1. MnBr<sub>3</sub> (R-3), ↑↓↑↓ spin stacking of (0001) planes: r2SCAN+rVV10 net spin moment 0.00 μB per atom
2. Mg<sub>3</sub>Ag<sub>2</sub>P<sub>2</sub>Se (P4/mmm): SCAN computed electronic band gap 0.00 eV
3. CsAlS2 (R-3m): PBEsol computed minimum direct band gap 2.328 eV
4. Ge2Al2S5 (P-3m1): OFR2 D(E) averaged from about 0.2 eV below to about 0.2 eV above E<sub>F</sub> 0.054 states/eV per atom
5. Rh<sub>8</sub>Li<sub>3</sub>ZnGe<sub>4</sub> (I4/mmm): r2SCAN V/N 13.1 Å³/atom
6. Pb<sub>2</sub>CaNSb (P4/mmm): BEEF-vdW formation energy from the elements -0.11 eV/atom
7. L10 VRh, uniaxially strained by +1% along [100]: r2SCAN+SOC D(E) averaged from about 0.2 eV below to about 0.2 eV above E<sub>F</sub> 1.054 states/eV per atom, average electron speed at the Fermi level 4.443 10⁵ m/s, elastic strain energy 1.326 meV per atom, uniaxial tensile stress (negative in compression) 3.170 GPa
8. Na<sub>2</sub>SnS<sub>2</sub>Te (Imm2): PET-OMat-S (machine-learned potential) formation energy from the elements -0.75 eV/atom
9. WGa<sub>12</sub> (Im-3): HSE06 D(E) averaged from about 0.4 eV below to about 0.4 eV above E<sub>F</sub> 0.242 states/eV per atom
10. PtNi<sub>4</sub>In (P-6m2): MACE-MPA-0 (machine-learned potential) V/N 13.4 Å³/atom
11. GaIn3N4 (C2/m): SevenNet-l3i5 (machine-learned potential) V/N 12.3 Å³/atom
12. C<sub>5</sub>FeS<sub>5</sub> (C2/c), at p = 6 GPa: r2SCAN hole effective mass m<sub>h</sub>* harmonically averaged over directions 1.124 mₑ